Calculated properties

Ba2ScNaO4 (P4/mmm) by r2SCAN+D3(BJ)-ATM (remark: without LO-TO splitting) → ω<sub>max</sub>(Γ) 540 cm^-1
IrIn2 (Fm-3m) by N12 → density of states within about 0.2 eV of the Fermi energy 0.493 states/eV per atom, average Fermi velocity 8.252 10⁵ m/s, G<sub>H</sub> 37.18 GPa, E<sub>VRH</sub> 100.7 GPa, elastic modulus C<sub>11</sub> 160.9 GPa, elastic modulus C<sub>12</sub> 92.49 GPa
Zr<sub>3</sub>Ga (#223), lattice fixed to that of Ti<sub>3</sub>Ga by DFT-LDA → calculated band-gap energy 0.00 eV
HgInAsSe (R3m) by DFT (PBEsol) → G<sub>H</sub> 20.21 GPa, E<sub>VRH</sub> 53.77 GPa, elastic modulus C<sub>11</sub> 83.37 GPa, elastic modulus C<sub>12</sub> 37.11 GPa, elastic modulus C<sub>13</sub> 35.18 GPa, elastic modulus C<sub>33</sub> 95.19 GPa
LaRuSn (#129) by r2SCAN meta-GGA → cell length a 4.609 angstrom, c-axis length 7.153 angstrom, density ρ 7.841 g/cm3, mean NN distance 2.844 angstrom
ordered AlAs<sub>0.4</sub>P<sub>0.6</sub> (#160), (0001) biaxial strain, ε = +1.5% by DFT (PBEsol) (remark: without LO-TO splitting) → ω<sub>max</sub>(Γ) 446 cm^-1
FeMo<sub>3</sub>Al<sub>2</sub> (#156) by MACE-MPA-0 (machine-learned potential) (remark: not the ground state) → bulk modulus K 172 GPa
Sc<sub>2</sub>Te<sub>2</sub>S (#166) by HSE06+D3(BJ) → elastic modulus C<sub>44</sub> 28.17 GPa, ν<sub>VRH</sub> 0.185, v<sub>L</sub> (polycrystal) 4.110 km s⁻¹, v<sub>t</sub> (polycrystal) 2.554 km s⁻¹, Debye temperature from elastic wave velocities 290.0 K